Computed values

According to HSE, the (110) surface of Y$_{8}$FeGa$_{2}$ (space group C2/m) (14.3 Å thick film) (remark: doubtful: it includes the strain energy of another functional's geometry) has an E$_{surf}$ of 1.0 J/m2.

At the r²SCAN level, Ti substituting for Ge in Hf3Ge2 (space group P4/mbm) (1 in 12) shows a lattice parameter a of 7.178 angstrom, a lattice parameter c of 3.670 angstrom, an average nearest-neighbor distance at the 9-coordinate dopant site of 2.815 angstrom and a relative change in volume per atom of 0.824 %.

According to r²SCAN, La4Co2Zn3 (space group P2/m) has a lattice parameter a of 7.185 angstrom, a unit-cell edge length b of 3.850 angstrom, a lattice parameter c of 7.881 angstrom, a crystal density of 6.931 g/cm³, a nearest-neighbor distance averaged over all atoms of 2.724 angstrom and a β (conventional cell) of 107.1 deg.

According to r²SCAN, BeHg$_{3}$TeS$_{3}$ (space group R3m) has a harmonic mean of the directional hole effective masses of 0.859 m_e, a Hill-averaged shear modulus G$_{H}$ of 19.81 GPa, a VRH Young's modulus of 52.72 GPa, a highest zone-center phonon frequency of the computed cell of 507.0 cm-1, a mixing energy relative to BeHg$_{3}$Te$_{4}$ and BeHg$_{3}$S$_{4}$ in the P$\bar{4}$3m structure of 19.20 meV atom⁻¹ and a Poisson's ratio (Voigt–Reuss–Hill average) of 0.331.

At the PET-OMAD-S (machine-learned potential) level, Ga6Al4As3NP6 (space group C2) shows a v$_{L}$ (polycrystal) of 5.893 km s⁻¹, a transverse wave speed c$_{T}$ in a polycrystalline solid of 3.309 km s⁻¹ and an elastic-constant Debye temperature T$_{D}$ of 405.7 K.

According to MS1, H$_{N}$ in θ-TaN (space group P$\bar{6}$m2) (25% H doping) has a N(E) within ~0.4 eV of E$_{F}$ of 0.324 states/eV per atom.

According to GGA-PBEsol, the (110) surface of Li$_{8}$Pb$_{3}$ (space group C2/m) (12.1 Å thick film) has a N(E) within ~0.2 eV of E$_{F}$ of 0.276 states/eV per atom.

According to r²SCAN, Ti2GaSn3 (space group Pm) has a lattice parameter a of 3.894 angstrom, a unit-cell edge length b of 4.027 angstrom, a lattice parameter c of 7.812 angstrom, a crystal density of 7.300 g/cm³, a nearest-neighbor distance averaged over all atoms of 2.832 angstrom and an average nearest-neighbor distance around Sn (CN = 12) of 3.085 angstrom.